* I-covered Ge(100) at 3.1 I atoms/nm², starting from the clean p(2×2) buckled-dimer surface, removal of one surface atom as GeI2(g), 1.28 nm² surface cell: HSE06//r2SCAN+rVV10 (remark: not checked against measurements; an upper bound) E_rem, lowest value among the sites found, any ligands sourced from the surface 3.52 eV
* Si(110), each top Si atom capped by one H, after adsorption of 9.6 H nm⁻², removal of one surface atom as SiH4(g), 1.25 nm² surface cell: HSE06//r2SCAN+rVV10 (remark: not checked against measurements; a rebuilt layer, which a real surface needn't reach; an upper bound) E_rem, lowest value among the sites found, any ligands sourced from the surface 1.06 eV